Computed values

At the DFT-HSE06 level, the C_{O}–La_{Hf} complex in HfO2 (Pca2_1) (S = 1/2 center of charge 0 and roughly C1 symmetry, on the O site coordinated by 4 Hf at 2.18 Å on average) (remark: the electron may be partly the host's own) shows a net spin on all the C atoms of 0.60 electrons, a net spin on all the Hf atoms of 0.10 electrons, a net spin on all the La atoms of 0.02 electrons and a net spin on all the O atoms of 0.28 electrons.